Computed values

formula & case & method & remark & result \\
\hline
two-atom system of uncharged Se and Rb in free space & head-on impact, CM-frame energies, lowest electronic state obtained & scalar-relativistic PBE0 & not checked against measurements & closest-approach distance at 1000 eV 0.619 Å; closest-approach distance at 3000 eV 0.4343 Å \\
the gas-phase reaction [BMe2(OEt)]2 → 2 BMe2(OEt) & - & r2SCAN-D4//PBE0-D3(BJ) & not checked against measurements & ΔH_298K of dissociation 20.2 kJ/mol \\